DFT results

compound  space group  system  theory  remark  result
AuAgBaSiTe₃Se  P1  -  PET-OMat-S (machine-learned potential)  without LO-TO splitting  highest-frequency Γ mode without LO–TO splitting 380 cm⁻¹
ZnBa₃Se₄  R3̄c  uniaxial strain ∥ [0001]: -0.8%  SevenNet-0+D3(BJ) (machine-learned potential)  -  E(ε) − E(0) 0.334 meV/atom; axial stress under uniaxial loading (tensile positive) -0.425 GPa
WCrSi4C6  P3m1  +1.6% biaxial strain in the (0001) plane  PBEsol  -  average volume per atom 11.2 Å³ per atom
NiCoSi₄  Pmmn  -3% isotropic strain within the (100) plane  GFN1-xTB (tight binding)  doubtful: it relaxed to a cell whose proportions differ from the given one's by over 8%  average volume per atom 14.0 Å³ per atom
PdSrBr₆  R3̄m  -  PET-MAD-S 1.6 (machine-learned potential)  without LO-TO splitting  highest-frequency Γ mode without LO–TO splitting 234 cm⁻¹
double perovskite strontium aluminum tantalate  -  -  RPA@r²SCAN  -  E_f -3.39 eV per atom
InRuNbSc  P4mm  -  SCAN  -  E_f -0.45 eV per atom
Mg2Pb5S5Se2  Cm  -  DD-r²SCANH  -  calculated E_gap 1.19 eV
C₄H₇I₂NTe₂  Cc  -  r2SCAN  -  average volume per atom 17.7 Å³ per atom
Na2CdGeSe3Te  Cm  on the lattice of Ag2CdGeSe3Te  SOGGA  -  calculated minimum direct band gap 0.838 eV
Ru₄WTa₅  P4/mmm  -  r2SCAN  -  volumetric mass density 15.55 g/cc; average distance from each atom to its closest neighbor 2.733 Å; a 3.196 Å; length of lattice vector c 15.61 Å; average nearest-neighbor distance at the 8-coordinate Ta site 2.747 Å
AuScSr₂O₆  Fm3̄m  -  mTASK  doubtful  conduction-band effective mass 0.46 mₑ
AlZn₃La  I4mm  uniaxial ε_[110] = +1.6%, ε_⊥ = 0  r2SCAN  -  average distance from each atom to its closest neighbor 2.697 Å; distance from aluminum to the closest atom in its first coordination shell 2.523 Å; largest Al–ligand distance in the first coordination shell 2.583 Å
Ni₂PtCo₂Mn₃  Fmm2  +1.2% isotropic strain within the (001) plane  r2SCAN  doubtful: it relaxed to a cell whose proportions differ from the given one's by over 8%  average volume per atom 12.7 Å³ per atom
Co₂PtMn  P4/mmm  -  SevenNet-l3i5 (machine-learned potential)  -  average volume per atom 12.6 Å³ per atom
Cd₂Sn₂Se₃Te  C2/m  -  PBEsol  -  bulk modulus 58 GPa